Simulation summary

crystal; space group; system; theory; remark; result
Pd; Fm-3m; helium interstitial, competing low-energy geometry, He–Pd coordination number 4, d(He–nearest ideal Pd site) = 1.61 Å; r2SCAN+rVV10 on rescaled r2SCAN geometries; "not checked against measurements; run without spin, though r2SCAN would give the crystal moments"; energy relative to the most stable r2SCAN site (He with 6 Pd neighbors) excluding zero-point energy 0.12 eV
WC; P-6m2; interstitial Cl, another low site, Cl takes a site of C and pushes that atom out, Cl next to 6 W and 9 C, host C displaced off the lattice sites, 0.05 Å from the nearest ideal C site; DFT (r2SCAN); "not checked against measurements; the small cell strains the interstitial, raising its energy"; energy relative to the most stable r2SCAN site (Cl with 6 W and 9 C neighbors, host C displaced off the lattice sites) excluding zero-point energy 0.12 eV